Crystal, Functional, Remark, Single-path rate of adatom descent at the step via the hopping mechanism at 25 °C [s⁻¹], Single-path rate of adatom descent at the step via the hopping mechanism at 100 °C [s⁻¹], Single-path rate of adatom descent at the step via the hopping mechanism at 250 °C [s⁻¹]
Au monomer at an A step (square microfacet) on Al(111), transition-state theory on RPBE with r2SCAN+rVV10's prefactor, the same calculation in r2SCAN+rVV10 missed its lab check on barriers, 4.2e+09, 1.4e+10, 5.4e+10